Simulation summary

[DFT (r2SCAN)] orthorhombic La2SiN3H in Immm: formation energy = -1.21 eV atom⁻¹
[DFT (r2SCAN)] tetragonal Zn2Ag2Sr in I4/mmm: mean atomic volume = 21.6 Å³ per atom
[r2SCAN+U] orthorhombic RuMnSr4O8 in Cmmm (remark: the magnetic order is undecided): net magnetic moment μ = 0.00 Bohr magnetons per atom
[DFT (r2SCAN)] monoclinic Cr5Na4O10 in C2/m: theoretical density = 4.23 g/cm^3, energy above the convex hull of competing phases = 8 meV per atom, E_coh per atom = 4.92 eV atom⁻¹, density of states at the Fermi energy = 0.21 per eV per atom
[DFT (r2SCAN)] tetragonal ReBaO4Cl in I-4: net magnetic moment μ = 0.00 Bohr magnetons per atom
[DFT (r2SCAN)] tetragonal MnK3O4 in I-42m: mean atomic volume = 18.2 Å³ per atom
[vdW-DF-cx] orthorhombic TaZnCuSe4 in I222: calculated difference between the minimum direct gap and the fundamental band gap of the freestanding monolayer = 0.00 eV, IP of the freestanding monolayer = 5.70 eV, vacuum level difference across the freestanding monolayer = 0.00 eV, calculated band gap increase from bulk to freestanding monolayer = 0.18 eV, net magnetic moment per unit area of a freestanding monolayer = 0 μB per nm²
[r2SCAN+rVV10] monoclinic NbTi6Na3O16 in P21/m: theoretical density = 3.38 g/cm^3, energy above the convex hull of competing phases = 51 meV per atom, E_coh per atom = 6.35 eV atom⁻¹
[r2SCAN+rVV10] triclinic Zn5ClO31N9 in P1: mean atomic volume = 11.2 Å³ per atom
[r2SCAN+rVV10] orthorhombic HgBaS2 in Pmc21: net magnetic moment μ = 0.00 Bohr magnetons per atom
[r2SCAN+rVV10] Lu8B18O27Cl24 in P31m: theoretical density = 3.48 g/cm^3, energy above the convex hull of competing phases = 42 meV per atom, E_coh per atom = 5.91 eV atom⁻¹
[DFT (r2SCAN)] tetragonal IrFe2Si in P4/nmm: energy by which FM order is favored over the best competing order = 57 meV per magnetic atom
[hybrid DFT (HSE06)] trigonal Bi2O2S in P-3m1: calculated band gap = 2.38 eV
[r2SCAN+rVV10] La5Ge3 in C2/m: theoretical density = 6.35 g/cm^3, energy above the convex hull of competing phases = 32 meV per atom, E_coh per atom = 4.99 eV atom⁻¹, density of states at the Fermi energy = 0.93 per eV per atom
[r2SCAN+rVV10] orthorhombic InSc2CuS4 in Cmcm: net magnetic moment μ = 0.00 Bohr magnetons per atom
[DFT (r2SCAN)] rhombohedral Al8Fe9Gd2 in R-3m: maximum on-site magnetic moment = 7.33 Bohr magnetons, μ_0M_s = 0.16 T, magnitude of the spin polarization at the Fermi level = 6 %, energy by which FM order is favored over the best competing order = -66 meV per magnetic atom
[DFT (r2SCAN)] orthorhombic W2TlO5N in Ima2: formation energy = -1.78 eV atom⁻¹
[hybrid DFT (HSE06)] trigonal MgPbGe2O6 in P-3: calculated minimum direct band gap = 4.84 eV
[DFT (PBE)] orthorhombic OsMoSi in Pnma, non-spin-polarized: mean atomic volume = 14.4 Å³ per atom
[DFT (r2SCAN)] cubic Sc2FeS4 in Fd-3m: net magnetic moment μ = 0.00 Bohr magnetons per atom
[r2SCAN+U] TbCrO3 in Pnma: mean atomic volume = 11.0 Å³ per atom
[DFT (r2SCAN)] hexagonal AlGaSiO4 in P63: formation energy = -2.57 eV atom⁻¹
[r2SCAN+rVV10 with independent particles and HSE06's gap] monoclinic NbSe2Cl2 in C2/m, gap: HSE06, wavelength: 589, thickness: 500: high-frequency dielectric constant ε_∞ in the independent-particle approximation = 6.77
[DFT (r2SCAN)] orthorhombic RhCoGe2 in Pmn21: bulk elastic modulus = 160 GPa
[DFT (PBE)] tetragonal MgGd2Ge2 in P4/mbm: bulk elastic modulus = 68 GPa
[DFT (r2SCAN)] monoclinic MgCaF4 in C2/c: net magnetic moment μ = 0.00 Bohr magnetons per atom
[DFT (r2SCAN)] rhombohedral CrCo3LiS5 in R-3m: E_coh per atom = 4.19 eV atom⁻¹
[DFT (PBE)] quadruple perovskite V4Cu3CaO12: theoretical density = 5.31 g/cm^3, energy above the convex hull of competing phases = 116 meV per atom, E_coh per atom = 5.51 eV atom⁻¹, density of states at the Fermi energy = 0.28 per eV per atom
[r2SCAN+U] cubic MnMgCs2F6 in Fm-3m (remark: the magnetic order is undecided): maximum on-site magnetic moment = 4.35 Bohr magnetons, μ_0M_s = 0.00 T, energy by which FM order is favored over the best competing order = 0.0 meV per magnetic atom
[DFT (r2SCAN)] trigonal ReWHfScC4 in P3m1: mean atomic volume = 11.0 Å³ per atom
[DFT (PBEsol)] monoclinic Sm2O3: energy to promote an f electron to empty band states (Hubbard-I limit) = 6.5 eV
[r2SCAN+rVV10] AgAuS in Pbcm: net magnetic moment μ = 0.00 Bohr magnetons per atom